Computed values

PBEsol on r2SCAN+rVV10 geometries predicts that a slab model of the monoclinic HfO2 (001) surface (P21/c, free-standing, 6 cation layers) (2×1 cell, bare, doped with 1 La for Hf and 1 interstitial H per 53 Å² cell, dopants in the outermost cation layer) (remark: not checked against measurements) has a solution energy (taking up hexagonal La2O3 and H2O and giving off monoclinic HfO2) of -2.334 eV per La and a change on doping in the vacuum-level step (face near the dopants minus far face) of -1.06 eV.